Simulation summary

Within r2SCAN on HSE06 geometries, a F dopant on an O site next to an O vacancy in quartz (SiO2) (P3221) (charge 0, spin 1/2, about C1 symmetry, nucleus: O with 2 Si at 1.62 to 1.65 Å, 1.65 Å from the atom with the most spin, the lower in isotropic coupling's size of 2 such) (remark: in a test radical the isotropic part was over 25% off the all-electron value) is found to have an isotropic part of the ¹⁷O hyperfine tensor of -15.2 MHz and an axial component of the ¹⁷O hyperfine tensor, (A∥ − A_iso)/2 of -11.0 MHz.